(11-20) B4PAs2Sb surface (R3m, no. 160), 6.8 Å thin film / PET-MAD-S 1.6 (machine-learned potential) / specific surface energy 1.43 J/m2
(110) SrBaSi surface (F-43m, no. 216), 10.9 Å thin film / LDA / specific surface energy 0.69 J/m2
ZrCu3 (P63/mmc), (0001) surface, 6.3 Å film / r2SCAN / specific surface energy 1.89 J/m2
InGa3AlP5 (Cm), (010) surface, 7.8 Å film / PBEsol+D3(BJ) (remark: doubtful: it includes the strain energy of another functional's geometry) / specific surface energy 1.10 J/m2
(100) CuPd7As2 surface (I4/mmm, no. 139), 4.0 Å thin film / PET-OMAD-S (machine-learned potential) / specific surface energy 1.32 J/m2
(11-20) AuBaGe surface (P-6m2, no. 187), 6.7 Å thin film / LDA (remark: doubtful: it includes the strain energy of another functional's geometry) / specific surface energy 0.99 J/m2
(100) Sn4AuSb2 surface (C2/m, no. 12), 5.9 Å thin film / r2SCAN / specific surface energy 0.16 J/m2
HfZrB4 (P6/mmm), (11-20) surface, 6.3 Å film / MACE-MPA-0 (machine-learned potential) / specific surface energy 3.01 J/m2
(100) RuW8 surface (I4/mmm, no. 139), 9.4 Å thin film / HSE06 (remark: doubtful: it includes the strain energy of another functional's geometry) / specific surface energy 4.43 J/m2
Ba2SrAu6 (P6/mmm), (10-10) surface, 21.4 Å film / HSE06 (remark: doubtful: it includes the strain energy of another functional's geometry) / specific surface energy 0.64 J/m2
MnCuGa (P-62m), (10-10) surface, 14.1 Å film / vdW-DF-cx (remark: doubtful: it includes the strain energy of another functional's geometry) / specific surface energy 1.95 J/m2
Cd2Zn3S2Te3 (R3m), (11-20) surface, 6.3 Å film / HSE06 / specific surface energy 0.25 J/m2
(100) NaIO3 surface (Pnma, no. 62), 12.8 Å thin film / r²SCAN+rVV10 / specific surface energy 0.48 J/m2
(110) AuURbSe3 surface (Cmcm, no. 63), 4.0 Å thin film / PBEsol / specific surface energy 0.61 J/m2
(010) CaAs2 surface (Pnma, no. 62), 5.7 Å thin film / r2SCAN / specific surface energy 0.78 J/m2
Ca2Ge3O8 (C2/m), (110) surface, 15.4 Å film / r²SCAN+D3(BJ)-ATM / specific surface energy 1.12 J/m2
(001) Ni3CoFe surface (Cmcm, no. 63), 3.5 Å thin film / HSE06 (remark: doubtful: it includes the strain energy of another functional's geometry) / specific surface energy 1.92 J/m2
(11-20) Ti2MgC surface (R3m, no. 160), 4.6 Å thin film / PBEsol / specific surface energy 2.20 J/m2
(10-10) TaBaSe3 surface (P63/mmc, no. 194), 12.3 Å thin film / r2SCAN / specific surface energy 0.22 J/m2
(100) Zn3Cd3S4Se2 surface (C2, no. 5), 6.0 Å thin film / r²SCAN+SOC (remark: doubtful: it includes the strain energy of another functional's geometry) / specific surface energy 0.45 J/m2
(10-10) Ag6La2Ca surface (P6/mmm, no. 191), 14.3 Å thin film / r2SCAN / specific surface energy 1.00 J/m2
(110) PdTaTiHf surface (P4mm, no. 99), 4.6 Å thin film / MACE-MPA-0 (machine-learned potential) / specific surface energy 1.73 J/m2
(100) ordered Hf0.5Ti0.5Si2 surface (Pmma, no. 51), 9.0 Å thin film / r²SCAN+SOC (remark: doubtful: it includes the strain energy of another functional's geometry) / specific surface energy 1.61 J/m2
(110) In2GeTe surface (I-42d, no. 122), 4.5 Å thin film / PBEsol / specific surface energy 0.38 J/m2
BaMo2F8 (Immm), (010) surface, 12.5 Å film / BEEF-vdW (remark: not the ground state; doubtful: it includes the strain energy of another functional's geometry) / specific surface energy 0.17 J/m2
MgYAl4 (P-3m1), (10-10) surface, 9.5 Å film / PBEsol / specific surface energy 1.12 J/m2
(001) CaCO3 surface (P-1, no. 2), 12.5 Å thin film / r²SCAN+rVV10 / specific surface energy 0.54 J/m2; vs expt.: CaCO3 (R-3c): surface energy = 0.23 J/m² (single crystal, 298 K)
(110) PdY5Te4 surface (I4/m, no. 87), 13.4 Å thin film / PBEsol / specific surface energy 0.64 J/m2
(100) Ga2Ca8Si surface (C2/m, no. 12), 8.5 Å thin film / MACE-MPA-0 (machine-learned potential) / specific surface energy 0.64 J/m2
HfCo6Ga5 (Cmmm), (010) surface, 18.3 Å film / r2SCAN / specific surface energy 1.50 J/m2
(100) AgRbH2Br4 surface (I222, no. 23), 9.2 Å thin film / LDA (remark: doubtful: it includes the strain energy of another functional's geometry) / specific surface energy 0.33 J/m2
TaMn (Pm-3m), (110) surface, 10.7 Å film / MACE-MPA-0 (machine-learned potential) / specific surface energy 2.51 J/m2